Simulation summary

alpha-Al2O3 [R-3c], Ga on Al's site next to Ge on Al's site, charge -1 by DFT-r2SCAN (remark: such values missed their lab check, which had only other elements) => average change in aluminum 2p binding energy from its perfect-crystal value for 2 atoms 2.9 Å from the defect center (initial-state approximation) -0.48 eV, average change in aluminum 2p binding energy from its perfect-crystal value for 3 atoms 3.0 Å from the defect center (initial-state approximation) -0.47 eV